DFT results

threefold-coordinated Si atom with one dangling bond and three Si neighbours, near the interface between Al2O3 and Si(001), 0.9 Å into the Si from interface 1, the upper (001) face of Si against Al2O3, total charge +1, reaction: Si-H + H on an anion → bare Si + H2 by HISS (remark: one path at one site in one model; the end was held apart, and is no minimum; the same calculation in HSE06 missed its lab check) => ΔE of the final state (reference: dangling bond alone at q = 0, free H2, one hole at the Si VBM) 0.13 eV